DFT results

crystal  system  method  z(Si) − z(top atoms of clean surface) [Å]  Si–Pd nearest-neighbour distance [Å]  Si Bader charge [e]
Si_ad on the (111) face of Pd  Si coverage 1.7 atoms/nm², lowest-energy site  rev-vdW-DF2  1.62  2.29  0.94